Simulation summary

Crystal & Symmetry & System & Method & Bader charge of the As atom (defect charge -1) [e] \\
\hline
Bi3SbTe6 & R-3m & As-for-Te substitution, at the 6c lattice site of an ordered alloy, surrounded by 3 bismuth atoms averaging 3.07 Å from the site & r²SCAN+rVV10 & -0.50 \\